compound; space group; system; theory; ⁷⁵As nuclear quadrupole coupling constant [MHz]; integrated spin magnetization in the atom's Voronoi volume [electrons]
zinc-blende GaAs; F-43m; As on Ga's site next to Be on Ga's site, charge 0, spin 1/2, about Cs symmetry, nucleus: As with 1 Be at 2.29 Å, 2 Ga at 2.47 Å and 1 As at 2.54 Å, 4.31 Å from the atom with the most spin; PBEsol on HSE06 geometries; 137; 0.148